First-principles data

orthorhombic Ta2LiN3 (space group No. 71) was studied in r²SCAN, where its average volume per atom equals 10 Å^3/atom.
cubic Ru3ErC (space group No. 221) was studied in r²SCAN, where its compression modulus equals 239 GPa.
Within r²SCAN, trigonal TaBe2N3 (space group No. 164) is found to have a net magnetic moment μ of 0.0 μ_B/atom.
monoclinic BiHo3O3 (space group No. 12) was studied in r²SCAN, where its ρ_calc equals 9.70 g/cm³ and its energy above the convex hull of competing phases equals 34 meV atom⁻¹.
tetragonal Bi4Nb (space group No. 124) was studied in PBE, where its enthalpy of formation equals 0.0 eV/atom.
Within r2SCAN+U, monoclinic FeNiLi2O4 (space group No. 10) is found to have an average volume per atom of 9 Å^3/atom.
Within r²SCAN, Li2PdAu (space group P4/mmm) is found to have a net magnetic moment μ of 0.0 μ_B/atom.
monoclinic diamminecadmium chloride (Cd(NH3)2Cl2) (space group No. 12) was studied in HSE06, where its calculated band gap equals 5.1 eV.
Within HSE06, NaMgSb (space group F-43m) is found to have a calculated minimum vertical gap between the valence and conduction bands of 1.78 eV.
Within linear response in r2SCAN, orthorhombic CuPt2B (space group No. 63) is found to have an electron-phonon coupling strength of 0.27.
hexagonal Pt2La2I (space group No. 187) was studied in r2SCANh, where its net magnetic moment μ equals 0.3 μ_B/atom.
BaGa2O4 (space group Ama2) was studied in r²SCAN, where its net magnetic moment μ equals 0.0 μ_B/atom.